## dissociation of adsorbed MoO(NH3)Cl2 into adsorbed MoO(NH3)Cl and Cl on Mo/N-terminated β-Mo2N(001)
harmonic transition-state theory on optB88-vdW//rev-vdW-DF2 results
remark: the same calculation in rev-vdW-DF2 missed its lab check on barriers
log10 of the rate constant of the forward reaction in s⁻¹ at 200 °C: 12.7
log10 of the rate constant of the forward reaction in s⁻¹ at 300 °C: 12.7
log10 of the rate constant of the forward reaction in s⁻¹ at 400 °C: 12.7
log10 of the backward rate constant in site⁻¹ s⁻¹ at 300 °C and unit coverages: 9.8